DFT results

Crystal	Space group	expt.	Functional	Enthalpy of formation [eV/atom]
BaO$_{5}$Zn$_{4}$	Cmmm	-	r2SCAN	-1.8
nickel diselenide (NiSe$_{2}$)	P$\bar{1}$	NiSe2 (Pa-3): formation enthalpy -26 kcal/mol (298 K)	r2SCAN+rVV10	-0.3
sodium thioarsenate (Na$_{3}$AsS$_{4}$)	Cmc2$_{1}$	-	r2SCAN	-0.9
Y2NBr2	R-3m	-	rev-vdW-DF2	-1.9
Cl$_{6}$Li$_{2}$Pb	P$\bar{3}$1m	-	r2SCAN+rVV10	-1.5
Li$_{2}$Ni$_{2}$O$_{3}$	R$\bar{3}$m	-	r2SCAN	-1.5
Ni$_{2}$ScZn	Fm$\bar{3}$m	-	r2SCAN	-0.4
LiZn(CO3)(OH)	Pmn21	-	r2SCAN	-1.7
As$_{4}$Pa$_{3}$	I$\bar{4}$3d	-	PBE	-1.0
As$_{4}$CsNi$_{4}$Y	P4/mmm	-	r2SCAN	-0.6
AlZn	P4/nmm	-	r2SCAN	0.0
TaOBr2	C2/m	-	HSE06+D3	-1.7
AsBa$_{4}$Bi	P4/nmm	-	PBE	-0.8
L12 NbRh$_{3}$	-	-	PBE	-0.5
CaMgNi4	F-43m	-	r2SCAN	-0.1
BaLuInO4	Pnma, #62	-	r2SCAN+rVV10	-2.9
Ni$_{3}$P$_{4}$Ru$_{3}$Sc	P$\bar{6}$	-	r2SCAN	-0.8
orthorhombic silver(I) chromate	-	formation enthalpy -731.74 kJ/mol (298 K)	r2SCAN+U	-1.1
BiCl$_{2}$I	C2/m	-	vdW-DF3-opt2	-0.9
PaTe$_{3}$	P2$_{1}$/m	-	rev-vdW-DF2	-0.7
Ge$_{4}$Si$_{2}$Ta$_{3}$	C222	-	r2SCAN	-0.3
Al$_{2}$BaIr$_{2}$	P4/nmm	-	r2SCAN	-0.8
AgAlGeSe4	I-4	-	r2SCAN+rVV10	-0.5
RhIr2Te5Se	Cm, #8	-	r2SCAN	-0.4